First-principles data

Zn2PAt (space group I-42d), (110) surface, 4.2 Å film
functional: HSE06
ionization energy: 6.19 eV

Al6PAs5 (space group P-4m2)
functional: r²SCAN
lattice parameter a: 3.993 Å
unit-cell edge length c: 16.92 Å

Sr<sub>3</sub>HfNb<sub>2</sub>O<sub>9</sub> (space group P4/mmm), neutral Nb monovacancy, 30-atom host supercell, chemical potentials taken from the elemental phases
functional: GGA-PBEsol
formation energy: 5.97 eV

Co2Pt3Ni4 (space group C2/m)
functional: r²SCAN
speed of sound (longitudinal, polycrystalline): 5.066 km s⁻¹
transverse wave speed c<sub>T</sub> in a polycrystalline solid: 2.642 km s⁻¹
θ<sub>D</sub> from elastic constants: 380.6 K

NbNi<sub>9</sub>Cu<sub>2</sub> (space group P4/mmm)
functional: GGA-PBEsol
electronic DOS in a window of about ±0.4 eV centered on the Fermi energy: 1.163 states/eV per atom
spin polarization ratio near the Fermi energy: -35.52 %
max. atomic spin moment m<sub>s</sub>: 0.566 μ_B

CoNi<sub>3</sub>Ge<sub>2</sub>Si<sub>2</sub> (space group Amm2), Pt-for-Co substitution, 1-in-4 replacement
functional: LDA
electronic DOS in a window of about ±0.4 eV centered on the Fermi energy: 0.248 states/eV per atom

WSi<sub>2</sub>C<sub>3</sub>, slab model of the (010) surface, about 14 Å thick, orientation given in the ordered crystal's axes, with germanium in place of the outermost carbon
functional: HISS
calculated band gap E<sub>g</sub>: 0.00 eV

Au<sub>3</sub>Ag<sub>7</sub>Al (space group P3), neutral Au monovacancy, 33-atom host supercell, chemical potentials taken from the elemental phases
functional: SevenNet-0 (machine-learned potential)
formation energy: 0.82 eV

MgV2O6 (space group C2/c)
functional: HSE06
calculated direct gap E<sub>g</sub>,dir: 4.671 eV

Mo<sub>2</sub>GaC MAX phase (space group P6<sub>3</sub>/mmc), Si-for-Ga substitution, 1-in-8 replacement
functional: r²SCAN
substitution energy: 0.04 eV

(110) WIr<sub>2</sub>Ga surface (space group P4/mmm), film 8.0 angstroms in thickness
functional: r²SCAN
electronic DOS in a window of about ±0.2 eV centered on the Fermi energy: 0.646 states/eV per atom

OsOCl<sub>2</sub> (space group Immm), N-for-O substitution, 1-in-9 replacement
functional: r2SCAN+D3(BJ)
lattice parameter a: 3.593 Å
b: 3.687 Å
unit-cell edge length c: 11.12 Å
average distance from the dopant site to its 2 nearest neighbors: 1.780 Å
change in average atomic volume: 0.065 %